compound, symmetry, theory, remark, heat of formation [eV/atom]
ZrHfGeSiO8, Pmmm, AM05, -, -2.62
Fe2Co5, "C2/m, #12", DFT-LDA, doubtful: it includes the strain energy of another functional's geometry, 0.10